Computed values

## normal spinel MgAl₂O₄, Y atom occupying a Mg lattice site, each chemical potential set to the energy per atom of the pure element
DFT-HSE06 results
remark: a lower state may be missing; a hybrid suits this metal reservoir poorly; not checked against measurements
formation energy ΔE_f with the Fermi level at the center of the bandgap: -0.60 eV
lowest-formation-energy charge state at midgap: 1 e
defect formation energy ΔH_D,q (q = +1, E_F = E_V): -4.19 eV

## cleavage of SiH₄* into SiH₃* and H* on the (0001) face of ruthenium predosed with 3.1 Me-amd per square nanometre, 1.59 nm² cell, Me-amd: N,N'-dimethylacetamidinate
harmonic transition-state theory on rev-vdW-DF2 results
remark: this method missed its lab check on clean surfaces' barriers; an adsorbed state may be short-lived; it may split as it lands
lg(k_fwd/s⁻¹) at 200 °C: 13.0
lg(k_fwd/s⁻¹) at 300 °C: 13.0
lg(k_fwd/s⁻¹) at 400 °C: 13.0